Task: estimate the DFT (PBE) result for a neutral Ga vacancy defect (4-fold site) in CGa4 (R-3m, No. 166) (cell size N_atoms = 30).
Answer: largest shift of a host atom 0.424 Å

Q: What does DFT (PBEsol) give for a Ti dopant on an In site (site 1 of 3) in ordered In0.375Al0.625N (Pm, No. 6) (sublattice concentration 1/6) (remark: doubtful)?
A: The net spin moment of the cell is 0.493 μB and the largest spin moment on one atom is 0.258 μB.